Task: estimate the HSE06 hybrid DFT result for trigonal SrCd2N2 (P-3m1, No. 164).
Answer: conduction-band effective mass 0.08 m_e

Task: estimate the r²SCAN+D3(BJ)-ATM result for triclinic C3H5N9 (P-1, No. 2) (1.5 GPa).
Answer: conduction-band effective mass 1.98 m_e

Q: What does mBJ give for orthorhombic Ge2N2O (Cmc21, No. 36) (uniaxially strained by +2% along [010])?
A: The conduction-band effective mass is 0.38 m_e.

Task: estimate the r2SCAN meta-GGA result for Pb7S5Se2 (C2/m) (remark: doubtful).
Answer: conduction-band effective mass 0.17 m_e

Q: What does SCAN+rVV10 give for orthorhombic Al3N2P (Cmc21, No. 36)?
A: The conduction-band effective mass is 0.39 m_e.

Q: What does vdW-DF-C09 give for cubic NaPbCoH6 (F-43m, No. 216)?
A: The conduction-band effective mass is 0.57 m_e.

Task: estimate the HSE06 hybrid DFT result for monoclinic Al2Ga3N3As2 (C2, No. 5) (+3% (001) biaxial strain).
Answer: conduction-band effective mass 0.14 m_e

Task: estimate the DFT (PBEsol) result for trigonal RbMgCrBr6 (P312, No. 149) (remark: doubtful: two programs disagree under PBEsol).
Answer: conduction-band effective mass 7.03 m_e

Task: estimate the r2SCAN meta-GGA result for rhombohedral LuScB2O6 (R-3, No. 148).
Answer: conduction-band effective mass 1.87 m_e

Task: estimate the DFT-LDA result for K5H4Br (R-3m) (remark: doubtful).
Answer: conduction-band effective mass 0.56 m_e

Q: What does DFT (PBEsol) give for monoclinic Lu2AlNbO7 (Cm, No. 8) (+1.6% (001) biaxial strain) (remark: doubtful)?
A: The conduction-band effective mass is 2.70 m_e.

Q: What does HSE06+D3(BJ) give for triclinic C4H4TlI3N2 (P-1, No. 2) (uniaxially strained by +1.5% along [010]) (remark: doubtful)?
A: The conduction-band effective mass is 1.92 m_e.